ωB97X-D3(BJ) gives gaseous Pt(C2Me2)(CO)2⁺ (doublet, cation of: (2-butyne)dicarbonylplatinum) a Hirshfeld charge on Pt of 0.33 e, a Hirshfeld charge on the 2-butyne ligand of 0.36 e, a Hirshfeld partial charge on each coordinated CO of 0.16 e, a Hirshfeld spin on Pt of 0.34, a Hirshfeld spin population on the 2-butyne ligand of 0.6 and a spin population per CO ligand (Hirshfeld) of 0.03.